1. LaCuS2 (space group Pnma), (100) surface, 21.5 Å film: DFT (PBEsol) electron affinity 3.43 eV
2. Ta2Co2Al (100) surface (space group P4/mbm), 6.8 Å thin film: AM05 (remark: doubtful: it includes the strain energy of another functional's geometry) surface energy 3.04 J/m2
3. MoTe2 (space group P-6m2), sheet, 3-layer-thick film: DFT-LDA mean electron mass 0.55 m_e
4. WPt3 (space group P63/mmc), Nb substituting for W, 1 in 6: SevenNet-l3i5 (machine-learned potential) substitution energy -1.35 eV
5. La4Pd2Ag5 (space group P-1): r2SCAN meta-GGA density of states within about 0.4 eV of the Fermi level 0.661 states/eV per atom
6. Mg4RhGa (space group I4/mcm), Pb substituting for Ga, 1 in 4: DFT (PBEsol) (remark: doubtful) substitution energy 0.64 eV
7. SrCo2Ga2 (100) surface (space group I4/mmm), 6.2 Å thin film: r2SCAN meta-GGA (remark: doubtful) spin polarisation near the Fermi level -10.17 %
8. Heusler TaCo2Al (110) surface, 6.2 Å thin film: PBEsol+DMFT largest lasting moment of a d shell in the paramagnet 0.251 μB, largest instantaneous moment of a d shell 1.438 μB, mass enhancement of the quasiparticles 1.373
9. PdNi2 (100) surface (space group Immm), 6.5 Å thin film: MACE-MPA-0 (machine-learned potential) surface energy 1.98 J/m2
10. ordered AgTa0.75Nb0.25O3 (space group Im-3m): SevenNet-l3i5 (machine-learned potential) energy of formation -1.92 eV/atom
11. Ni3Sn2Sb (space group Cmcm): DFT (PBEsol) (remark: without LO-TO splitting) top optical phonon 277 cm-1
12. Ga4AlBN4BiSb (space group Cm): HISS calculated band gap 0.00 eV